(110)-oriented silicon with hydrogen surface termination outside the reaction site, band of the bend of SiH bonded to three Si (4 modes per cell) at the reacting site before the step SiH3* → SiH* + H2(g) (at two bonded surface atoms (Si-SiH3 and Si-H)), A_cell = 1.3 nm² | GGA-PBEsol | harmonic wavenumber (intensity-weighted mean): 589 cm-1